Calculated properties

Task: estimate the PBEsol on HSE06 bands + spin-orbit coupling result for GeSi3 in P3m1 (+2.4% biaxial strain in the (0001) plane).
Answer: electron mobility averaged over all directions at 300 K 648.0 cm²/(V s) and average electron mobility in the strained plane at 300 K 885.4 cm²/(V s)

Task: estimate the PBEsol on HSE06 bands + spin-orbit coupling result for LiHfPtGa in F-43m.
Answer: electron mobility averaged over all directions at 300 K 21.38 cm²/(V s) and directionally averaged hole mobility at 300 K 70.17 cm²/(V s)

Q: What does PBEsol on HSE06 bands + spin-orbit coupling give for Zn2MgSSe2 in #119?
A: The electron mobility averaged over all directions at 300 K is 419.3 cm²/(V s), the basal-plane component of the electron mobility tensor at 300 K is 412.9 cm²/(V s), the c-axis electron mobility at 300 K is 432.0 cm²/(V s), the directionally averaged hole mobility at 300 K is 35.26 cm²/(V s), the μh (⊥ c, 300 K) is 37.31 cm²/(V s) and the c-axis hole mobility at 300 K is 31.15 cm²/(V s).

Task: estimate the PBEsol on HSE06 bands + spin-orbit coupling result for Ge3Si5 in #115 ((110) in-plane biaxial strain of +1.2%).
Answer: electron mobility averaged over all directions at 300 K 1020 cm²/(V s), average electron mobility in the strained plane at 300 K 1450 cm²/(V s), electron mobility μe normal to the strain plane at 300 K 161.0 cm²/(V s), directionally averaged hole mobility at 300 K 4840 cm²/(V s), hole mobility at 300 K averaged over directions in the strained plane 4388 cm²/(V s) and p-type carrier mobility at 300 K, perpendicular to the plane of applied strain 5744 cm²/(V s)

Task: estimate the PBEsol on HSE06 bands + spin-orbit coupling result for BiNaSSe in #160.
Answer: electron mobility averaged over all directions at 300 K 98.18 cm²/(V s), basal-plane component of the electron mobility tensor at 300 K 128.5 cm²/(V s) and c-axis electron mobility at 300 K 37.51 cm²/(V s)

Task: estimate the PBEsol on HSE06 bands + spin-orbit coupling result for CaZnPH in R-3m.
Answer: electron mobility averaged over all directions at 300 K 160.8 cm²/(V s), basal-plane component of the electron mobility tensor at 300 K 170.2 cm²/(V s), c-axis electron mobility at 300 K 141.9 cm²/(V s), directionally averaged hole mobility at 300 K 270.9 cm²/(V s), μh (⊥ c, 300 K) 259.4 cm²/(V s) and c-axis hole mobility at 300 K 294.1 cm²/(V s)

Q: What does PBEsol on HSE06 bands + spin-orbit coupling give for ZnCdS2 in #115 (uniaxial strain ε = +0.8% along [001])?
A: The electron mobility averaged over all directions at 300 K is 406.8 cm²/(V s), the electron mobility parallel to the applied stress at 300 K is 409.9 cm²/(V s), the mean electron mobility transverse to the applied stress at 300 K is 405.3 cm²/(V s), the directionally averaged hole mobility at 300 K is 43.30 cm²/(V s), the hole mobility along the stress direction at 300 K is 41.14 cm²/(V s) and the average hole mobility perpendicular to the stress at 300 K is 44.38 cm²/(V s).

Task: estimate the PBEsol on HSE06 bands + spin-orbit coupling result for Al2BP3 in #156 ((0001) in-plane biaxial strain of -1.5%).
Answer: electron mobility averaged over all directions at 300 K 474.7 cm²/(V s), average electron mobility in the strained plane at 300 K 389.0 cm²/(V s), electron mobility μe normal to the strain plane at 300 K 646.0 cm²/(V s), directionally averaged hole mobility at 300 K 193.4 cm²/(V s), hole mobility at 300 K averaged over directions in the strained plane 260.7 cm²/(V s) and p-type carrier mobility at 300 K, perpendicular to the plane of applied strain 58.88 cm²/(V s)

Q: What does PBEsol on HSE06 bands + spin-orbit coupling give for Li3Sb in #225 ((001) in-plane biaxial strain of +2%)?
A: The electron mobility averaged over all directions at 300 K is 136.8 cm²/(V s), the average electron mobility in the strained plane at 300 K is 159.2 cm²/(V s) and the electron mobility μe normal to the strain plane at 300 K is 91.91 cm²/(V s).

Q: What does PBEsol on HSE06 bands + spin-orbit coupling give for InSc2N3 in #71 (uniaxial strain ε = +2% along [100])?
A: The electron mobility averaged over all directions at 300 K is 276.9 cm²/(V s), the electron mobility parallel to the applied stress at 300 K is 301.3 cm²/(V s), the mean electron mobility transverse to the applied stress at 300 K is 264.7 cm²/(V s), the directionally averaged hole mobility at 300 K is 132.9 cm²/(V s), the hole mobility along the stress direction at 300 K is 87.39 cm²/(V s) and the average hole mobility perpendicular to the stress at 300 K is 155.7 cm²/(V s).

Q: What does PBEsol on HSE06 bands + spin-orbit coupling give for Al2ScN3 in #119 (uniaxial strain ε = -1% along [001])?
A: The electron mobility averaged over all directions at 300 K is 483.1 cm²/(V s), the electron mobility parallel to the applied stress at 300 K is 455.6 cm²/(V s), the mean electron mobility transverse to the applied stress at 300 K is 496.9 cm²/(V s), the directionally averaged hole mobility at 300 K is 23.09 cm²/(V s), the hole mobility along the stress direction at 300 K is 31.47 cm²/(V s) and the average hole mobility perpendicular to the stress at 300 K is 18.91 cm²/(V s).

Task: estimate the PBEsol on HSE06 bands + spin-orbit coupling result for Mg2OS in #59 ((001) in-plane biaxial strain of +1.6%).
Answer: electron mobility averaged over all directions at 300 K 140.9 cm²/(V s), average electron mobility in the strained plane at 300 K 143.4 cm²/(V s) and electron mobility μe normal to the strain plane at 300 K 136.0 cm²/(V s)

Task: estimate the PBEsol on HSE06 bands + spin-orbit coupling result for GaSb ((111) in-plane biaxial strain of -1.2%).
Answer: electron mobility averaged over all directions at 300 K 15140 cm²/(V s), average electron mobility in the strained plane at 300 K 15070 cm²/(V s), electron mobility μe normal to the strain plane at 300 K 15260 cm²/(V s), directionally averaged hole mobility at 300 K 2300 cm²/(V s), hole mobility at 300 K averaged over directions in the strained plane 3091 cm²/(V s) and p-type carrier mobility at 300 K, perpendicular to the plane of applied strain 720.0 cm²/(V s)
As measured, unstrained GaSb (zinc blende, F-43m) has an electron mobility of 0.5 m²/(V s), or 5000 cm²/(V s) (298 K). As measured, unstrained GaSb (zincblende, F-43m) has a hole mobility of 1000 cm²/(V s) (300 K, intrinsic).

Q: What does PBEsol on HSE06 bands + spin-orbit coupling give for KBaSb in F-43m?
A: The electron mobility averaged over all directions at 300 K is 175.4 cm²/(V s).

Q: What does PBEsol on HSE06 bands + spin-orbit coupling give for B2 BaTe ((001) in-plane biaxial strain of -0.5%)?
A: The electron mobility averaged over all directions at 300 K is 55.16 cm²/(V s), the average electron mobility in the strained plane at 300 K is 52.71 cm²/(V s), the electron mobility μe normal to the strain plane at 300 K is 60.05 cm²/(V s), the directionally averaged hole mobility at 300 K is 58.95 cm²/(V s), the hole mobility at 300 K averaged over directions in the strained plane is 68.64 cm²/(V s) and the p-type carrier mobility at 300 K, perpendicular to the plane of applied strain is 39.58 cm²/(V s).

Q: What does PBEsol on HSE06 bands + spin-orbit coupling give for AlAuS2 in #166?
A: The electron mobility averaged over all directions at 300 K is 484.4 cm²/(V s), the basal-plane component of the electron mobility tensor at 300 K is 508.4 cm²/(V s), the c-axis electron mobility at 300 K is 436.2 cm²/(V s), the average electron mobility in the strained plane at 300 K is 508.4 cm²/(V s), the electron mobility μe normal to the strain plane at 300 K is 436.2 cm²/(V s) and the directionally averaged hole mobility at 300 K is 49.31 cm²/(V s).

Task: estimate the PBEsol on HSE06 bands + spin-orbit coupling result for GaBaPO in #156.
Answer: electron mobility averaged over all directions at 300 K 104.5 cm²/(V s), basal-plane component of the electron mobility tensor at 300 K 133.6 cm²/(V s), c-axis electron mobility at 300 K 46.26 cm²/(V s), directionally averaged hole mobility at 300 K 58.93 cm²/(V s), μh (⊥ c, 300 K) 81.07 cm²/(V s) and c-axis hole mobility at 300 K 14.64 cm²/(V s)

Task: estimate the PBEsol on HSE06 bands + spin-orbit coupling result for cubic GaN ((110) in-plane biaxial strain of -2%).
Answer: electron mobility averaged over all directions at 300 K 1941 cm²/(V s), average electron mobility in the strained plane at 300 K 1847 cm²/(V s), electron mobility μe normal to the strain plane at 300 K 2130 cm²/(V s), directionally averaged hole mobility at 300 K 131.4 cm²/(V s), hole mobility at 300 K averaged over directions in the strained plane 175.9 cm²/(V s) and p-type carrier mobility at 300 K, perpendicular to the plane of applied strain 42.60 cm²/(V s)
In experiments on unstrained GaN (zincblende, F-43m), the hole mobility is 350 cm²/(V s). In experiments on unstrained GaN (β, F-43m), the electron mobility is 760 cm²/(V s) (300 K).

Q: What does PBEsol on HSE06 bands + spin-orbit coupling give for In2S3 in Imm2 (-1% uniaxial strain along [100])?
A: The electron mobility averaged over all directions at 300 K is 162.7 cm²/(V s), the electron mobility parallel to the applied stress at 300 K is 137.9 cm²/(V s) and the mean electron mobility transverse to the applied stress at 300 K is 175.1 cm²/(V s).
Experimentally, unstrained In2S3 (I41/amd) has an electron mobility of 17.6 cm²/(V s).

Task: estimate the PBEsol on HSE06 bands + spin-orbit coupling result for InSc2YN4 in #47 ((010) in-plane biaxial strain of +0.75%).
Answer: electron mobility averaged over all directions at 300 K 163.7 cm²/(V s), average electron mobility in the strained plane at 300 K 221.8 cm²/(V s) and electron mobility μe normal to the strain plane at 300 K 47.58 cm²/(V s)

Q: What does PBEsol on HSE06 bands + spin-orbit coupling give for YWN3 in Pm (-1.2% biaxial strain in the (001) plane)?
A: The electron mobility averaged over all directions at 300 K is 100.8 cm²/(V s), the average electron mobility in the strained plane at 300 K is 139.0 cm²/(V s), the electron mobility μe normal to the strain plane at 300 K is 24.32 cm²/(V s), the directionally averaged hole mobility at 300 K is 85.45 cm²/(V s), the hole mobility at 300 K averaged over directions in the strained plane is 109.8 cm²/(V s) and the p-type carrier mobility at 300 K, perpendicular to the plane of applied strain is 36.71 cm²/(V s).

Task: estimate the PBEsol on HSE06 bands + spin-orbit coupling result for rhombohedral Al4C3 in #166.
Answer: electron mobility averaged over all directions at 300 K 265.5 cm²/(V s), basal-plane component of the electron mobility tensor at 300 K 332.6 cm²/(V s), c-axis electron mobility at 300 K 131.3 cm²/(V s), average electron mobility in the strained plane at 300 K 232.0 cm²/(V s), electron mobility μe normal to the strain plane at 300 K 332.6 cm²/(V s) and directionally averaged hole mobility at 300 K 23.78 cm²/(V s)

Q: What does PBEsol on HSE06 bands + spin-orbit coupling give for AlGaSc2N4 in #82 ((001) in-plane biaxial strain of +0.8%)?
A: The electron mobility averaged over all directions at 300 K is 73.46 cm²/(V s), the average electron mobility in the strained plane at 300 K is 74.23 cm²/(V s) and the electron mobility μe normal to the strain plane at 300 K is 71.91 cm²/(V s).

Task: estimate the PBEsol on HSE06 bands + spin-orbit coupling result for MgTe in #225 ((001) in-plane biaxial strain of +0.5%).
Answer: electron mobility averaged over all directions at 300 K 205.7 cm²/(V s), average electron mobility in the strained plane at 300 K 224.8 cm²/(V s), electron mobility μe normal to the strain plane at 300 K 167.3 cm²/(V s), directionally averaged hole mobility at 300 K 33.63 cm²/(V s), hole mobility at 300 K averaged over directions in the strained plane 34.18 cm²/(V s) and p-type carrier mobility at 300 K, perpendicular to the plane of applied strain 32.52 cm²/(V s)

Task: estimate the PBEsol on HSE06 bands + spin-orbit coupling result for zinc-blende SiGe (strained +4.5% in shear between [001] and [110]).
Answer: electron mobility averaged over all directions at 300 K 411.6 cm²/(V s) and directionally averaged hole mobility at 300 K 3840 cm²/(V s)

Q: What does PBEsol on HSE06 bands + spin-orbit coupling give for InO in #139 ((001) in-plane biaxial strain of +2%)?
A: The electron mobility averaged over all directions at 300 K is 737.1 cm²/(V s), the average electron mobility in the strained plane at 300 K is 498.0 cm²/(V s), the electron mobility μe normal to the strain plane at 300 K is 1215 cm²/(V s), the directionally averaged hole mobility at 300 K is 101.4 cm²/(V s), the hole mobility at 300 K averaged over directions in the strained plane is 11.70 cm²/(V s) and the p-type carrier mobility at 300 K, perpendicular to the plane of applied strain is 280.8 cm²/(V s).

Q: What does PBEsol on HSE06 bands + spin-orbit coupling give for GeSi2 in P3m1 (remark: doubtful)?
A: The electron mobility averaged over all directions at 300 K is 1191 cm²/(V s), the basal-plane component of the electron mobility tensor at 300 K is 1211 cm²/(V s), the c-axis electron mobility at 300 K is 1150 cm²/(V s), the electron mobility parallel to the applied stress at 300 K is 1150 cm²/(V s), the mean electron mobility transverse to the applied stress at 300 K is 1211 cm²/(V s) and the directionally averaged hole mobility at 300 K is 1279 cm²/(V s).

Q: What does PBEsol on HSE06 bands + spin-orbit coupling give for GaSiS in #166?
A: The electron mobility averaged over all directions at 300 K is 750.6 cm²/(V s), the basal-plane component of the electron mobility tensor at 300 K is 725.0 cm²/(V s), the c-axis electron mobility at 300 K is 802.0 cm²/(V s), the directionally averaged hole mobility at 300 K is 94.81 cm²/(V s), the μh (⊥ c, 300 K) is 58.71 cm²/(V s) and the c-axis hole mobility at 300 K is 167.0 cm²/(V s).

Q: What does PBEsol on HSE06 bands + spin-orbit coupling give for zinc-blende CdSe in F-43m (-3% uniaxial strain along [111])?
A: The electron mobility averaged over all directions at 300 K is 771.2 cm²/(V s), the electron mobility parallel to the applied stress at 300 K is 759.5 cm²/(V s), the mean electron mobility transverse to the applied stress at 300 K is 777.0 cm²/(V s), the directionally averaged hole mobility at 300 K is 69.45 cm²/(V s), the hole mobility along the stress direction at 300 K is 127.3 cm²/(V s) and the average hole mobility perpendicular to the stress at 300 K is 40.54 cm²/(V s).
Measurements on unstrained CdSe (zincblende, F-43m) find a hole mobility of 10 cm²/(V s) (intrinsic). Measurements on unstrained CdSe (β, F-43m) find an electron mobility of 500 cm²/(V s) (single crystal, 300 K, largest measured, nearly pure).

Task: estimate the PBEsol on HSE06 bands + spin-orbit coupling result for InPtZrLi in #216 ((001) in-plane biaxial strain of +2%).
Answer: electron mobility averaged over all directions at 300 K 33.70 cm²/(V s), average electron mobility in the strained plane at 300 K 34.18 cm²/(V s), electron mobility μe normal to the strain plane at 300 K 32.75 cm²/(V s), directionally averaged hole mobility at 300 K 38.72 cm²/(V s), hole mobility at 300 K averaged over directions in the strained plane 35.12 cm²/(V s) and p-type carrier mobility at 300 K, perpendicular to the plane of applied strain 45.94 cm²/(V s)

Q: What does PBEsol on HSE06 bands + spin-orbit coupling give for AlBN2 in R3m (at 1.5 GPa)?
A: The electron mobility averaged over all directions at 300 K is 270.9 cm²/(V s), the basal-plane component of the electron mobility tensor at 300 K is 225.7 cm²/(V s), the c-axis electron mobility at 300 K is 361.4 cm²/(V s), the directionally averaged hole mobility at 300 K is 40.81 cm²/(V s), the μh (⊥ c, 300 K) is 55.30 cm²/(V s) and the c-axis hole mobility at 300 K is 11.84 cm²/(V s).

Q: What does PBEsol on HSE06 bands + spin-orbit coupling give for Li2SnN2 in P-3m1?
A: The electron mobility averaged over all directions at 300 K is 520.2 cm²/(V s), the basal-plane component of the electron mobility tensor at 300 K is 531.7 cm²/(V s), the c-axis electron mobility at 300 K is 497.0 cm²/(V s), the directionally averaged hole mobility at 300 K is 48.12 cm²/(V s), the μh (⊥ c, 300 K) is 63.82 cm²/(V s) and the c-axis hole mobility at 300 K is 16.74 cm²/(V s).